Computed values

formula, space group, theory, result
CaPt2ZnAl, No. 119, r2SCAN, number of electrons in occupied 5d states per Pt atom 9.3; EF-referenced center of mass of the occupied Pt 5d partial DOS -3.51 eV; number of electrons in occupied 3d states per Zn atom 10; EF-referenced center of mass of the occupied Zn 3d partial DOS -7.38 eV; number of electrons in occupied 3p states per Al atom 2.4; EF-referenced center of mass of the occupied Al 3p partial DOS -3.86 eV
ZrPtCuIn, No. 216, r2SCAN, number of electrons in occupied 5s states per In atom 1.2; EF-referenced center of mass of the occupied In 5s partial DOS -6.66 eV; number of electrons in occupied 5p states per In atom 2.6; EF-referenced center of mass of the occupied In 5p partial DOS -3.34 eV
PdTeSe4, No. 12, r2SCAN+rVV10, number of electrons in occupied 4p states per Se atom 4.2; EF-referenced center of mass of the occupied Se 4p partial DOS -3.54 eV
K4Pa3UTe8, No. 166, r2SCAN+rVV10, number of electrons in occupied 5f states per U atom 3.1; EF-referenced center of mass of the occupied U 5f partial DOS -0.93 eV; number of electrons in occupied 5s states per Te atom 1.7; EF-referenced center of mass of the occupied Te 5s partial DOS -11.63 eV; number of electrons in occupied 5p states per Te atom 4.6; EF-referenced center of mass of the occupied Te 5p partial DOS -3.28 eV
Sc(H2PO4)3, R3c, r2SCAN, number of electrons in occupied 2p states per O atom 5.0; VBM-referenced center of mass of the occupied O 2p partial DOS -2.88 eV
V2W3Cr, No. 65, r2SCAN, number of electrons in occupied 3d states per V atom 3.9; EF-referenced center of mass of the occupied V 3d partial DOS -1.77 eV; number of electrons in occupied 5d states per W atom 5.0; EF-referenced center of mass of the occupied W 5d partial DOS -2.47 eV; number of electrons in occupied 3d states per Cr atom 5.2; EF-referenced center of mass of the occupied Cr 3d partial DOS -2.00 eV
Ba4GdPd3O12, No. 12, r2SCAN, number of electrons in occupied 5p states per Ba atom 5.9; EF-referenced center of mass of the occupied Ba 5p partial DOS -11.03 eV; number of electrons in occupied 5d states per Gd atom 1.4; EF-referenced center of mass of the occupied Gd 5d partial DOS -2.71 eV; number of electrons in occupied 4f states per Gd atom 7.1; EF-referenced center of mass of the occupied Gd 4f partial DOS -2.09 eV
CH6Br3MnP, No. 1, r2SCAN+rVV10, number of electrons in occupied 4p states per Br atom 5.6; VBM-referenced center of mass of the occupied Br 4p partial DOS -2.13 eV
LaMg5Zn2, No. 71, r2SCAN, number of electrons in occupied 5d states per La atom 2.9; EF-referenced center of mass of the occupied La 5d partial DOS -1.36 eV; number of electrons in occupied 4f states per La atom 0.1; EF-referenced center of mass of the occupied La 4f partial DOS -0.96 eV; number of electrons in occupied 3d states per Zn atom 10; EF-referenced center of mass of the occupied Zn 3d partial DOS -7.39 eV
Ca3Au4Zn2Sn2, No. 164, r2SCAN, number of electrons in occupied 5d states per Au atom 9.8; EF-referenced center of mass of the occupied Au 5d partial DOS -4.93 eV; number of electrons in occupied 3d states per Zn atom 10; EF-referenced center of mass of the occupied Zn 3d partial DOS -7.45 eV; number of electrons in occupied 5s states per Sn atom 1.7; EF-referenced center of mass of the occupied Sn 5s partial DOS -7.30 eV
La9MgIn2, No. 123, r2SCAN, number of electrons in occupied 5p states per In atom 2.1; EF-referenced center of mass of the occupied In 5p partial DOS -1.20 eV
Sc6PtZn3, No. 11, r2SCAN, number of electrons in occupied 3d states per Sc atom 2.0; EF-referenced center of mass of the occupied Sc 3d partial DOS -1.59 eV; number of electrons in occupied 5d states per Pt atom 9.0; EF-referenced center of mass of the occupied Pt 5d partial DOS -4.02 eV; number of electrons in occupied 3d states per Zn atom 9.9; EF-referenced center of mass of the occupied Zn 3d partial DOS -7.19 eV
Ti3P, No. 82, r2SCAN, number of electrons in occupied 3d states per Ti atom 3.0; EF-referenced center of mass of the occupied Ti 3d partial DOS -1.45 eV; number of electrons in occupied 3p states per P atom 3.9; EF-referenced center of mass of the occupied P 3p partial DOS -4.41 eV
TlGd(PO4)2, No. 119, r2SCAN, number of electrons in occupied 6s states per Tl atom 0.7; VBM-referenced center of mass of the occupied Tl 6s partial DOS -5.99 eV; number of electrons in occupied 6p states per Tl atom 0.7; VBM-referenced center of mass of the occupied Tl 6p partial DOS -4.27 eV; number of electrons in occupied 5d states per Gd atom 1.1; VBM-referenced center of mass of the occupied Gd 5d partial DOS -3.29 eV
Sc2AuAl2, P4/mbm, r2SCAN, number of electrons in occupied 3d states per Sc atom 1.8; EF-referenced center of mass of the occupied Sc 3d partial DOS -1.32 eV; number of electrons in occupied 5d states per Au atom 9.5; EF-referenced center of mass of the occupied Au 5d partial DOS -5.22 eV; number of electrons in occupied 3p states per Al atom 2.6; EF-referenced center of mass of the occupied Al 3p partial DOS -2.55 eV
Rb2K3AgBr6, No. 12, r2SCAN+rVV10, number of electrons in occupied 4p states per Rb atom 6.0; VBM-referenced center of mass of the occupied Rb 4p partial DOS -9.52 eV; number of electrons in occupied 3p states per K atom 6.0; VBM-referenced center of mass of the occupied K 3p partial DOS -12.39 eV; number of electrons in occupied 4d states per Ag atom 10; VBM-referenced center of mass of the occupied Ag 4d partial DOS -1.62 eV
K3Pu3TeS8, No. 166, r2SCAN+rVV10, number of electrons in occupied 3p states per K atom 6.0; VBM-referenced center of mass of the occupied K 3p partial DOS -14.18 eV; number of electrons in occupied 6d states per Pu atom 2.0; number of electrons in occupied 5f states per Pu atom 5.3; VBM-referenced center of mass of the occupied Pu 5f partial DOS -0.75 eV; number of electrons in occupied 5s states per Te atom 1.9
ZrV6Ge6, No. 191, r2SCAN, number of electrons in occupied 4d states per Zr atom 3.1; EF-referenced center of mass of the occupied Zr 4d partial DOS -2.45 eV; number of electrons in occupied 3d states per V atom 4.0; EF-referenced center of mass of the occupied V 3d partial DOS -1.96 eV; number of electrons in occupied 4s states per Ge atom 1.4; EF-referenced center of mass of the occupied Ge 4s partial DOS -9.08 eV
HfZr5, No. 189, r2SCAN, number of electrons in occupied 5d states per Hf atom 3.0; EF-referenced center of mass of the occupied Hf 5d partial DOS -1.59 eV; number of electrons in occupied 4d states per Zr atom 3.1; EF-referenced center of mass of the occupied Zr 4d partial DOS -1.59 eV
Ba2Pt6GaSb, C2/m, r2SCAN, number of electrons in occupied 5p states per Ba atom 6.0; EF-referenced center of mass of the occupied Ba 5p partial DOS -13.34 eV; number of electrons in occupied 5d states per Pt atom 9.2; EF-referenced center of mass of the occupied Pt 5d partial DOS -3.04 eV; number of electrons in occupied 4s states per Ga atom 1.3; EF-referenced center of mass of the occupied Ga 4s partial DOS -7.17 eV
CaAg2SiTe4, No. 23, r2SCAN+rVV10, number of electrons in occupied 4d states per Ag atom 9.8; EF-referenced center of mass of the occupied Ag 4d partial DOS -4.86 eV; number of electrons in occupied 3p states per Si atom 2.5; number of electrons in occupied 5s states per Te atom 1.8; EF-referenced center of mass of the occupied Te 5s partial DOS -12.01 eV; number of electrons in occupied 5p states per Te atom 4.7
Hf2TiNi3PdAs4, No. 6, r2SCAN, number of electrons in occupied 4d states per Pd atom 9.2; EF-referenced center of mass of the occupied Pd 4d partial DOS -3.95 eV; number of electrons in occupied 4s states per As atom 1.5; EF-referenced center of mass of the occupied As 4s partial DOS -12.31 eV; number of electrons in occupied 4p states per As atom 3.8; EF-referenced center of mass of the occupied As 4p partial DOS -4.48 eV
KCoO2, No. 129, r2SCAN+U, number of electrons in occupied 3p states per K atom 5.9; VBM-referenced center of mass of the occupied K 3p partial DOS -12.45 eV; number of electrons in occupied 3d states per Co atom 6.9; VBM-referenced center of mass of the occupied Co 3d partial DOS -4.18 eV; number of electrons in occupied 2p states per O atom 5.1; VBM-referenced center of mass of the occupied O 2p partial DOS -2.55 eV
TaO2Br, No. 63, r2SCAN+rVV10, number of electrons in occupied 5d states per Ta atom 2.4; VBM-referenced center of mass of the occupied Ta 5d partial DOS -4.49 eV; number of electrons in occupied 2p states per O atom 4.8; VBM-referenced center of mass of the occupied O 2p partial DOS -3.76 eV; number of electrons in occupied 4p states per Br atom 5.3; VBM-referenced center of mass of the occupied Br 4p partial DOS -1.51 eV